Calculated properties

Calculations on MgSnSb (P2₁/m, monoclinic) with r2SCAN+rVV10 yield an unscreened plasma frequency of 4.87 eV, a v_F,rms of 10.1 ×10⁵ m/s, a λ × ρ_0 of 22.6 ×10⁻¹⁶ Ω m², a minimum plasma frequency of 1.88 eV, a highest plasma frequency ω_p in any direction of 6.35 eV and a product of bulk resistivity and mean free path (ρ_0λ) along the optimal axis of 13.6 ×10⁻¹⁶ Ω m².
With r2SCAN, we obtain for HfNi2Zn3 (P6/mmm) an absorption cross section per unit volume of a small sphere in water from 400 to 700 nm of 17 μm²/μm³ and an absorption cross section per unit volume of a small sphere in water from 700 to 1350 nm of 5.2 μm²/μm³.